r2SCAN gives KB5O7(OH)2 (space group P21/c) an elastic constant (C46) of 0.7 GPa.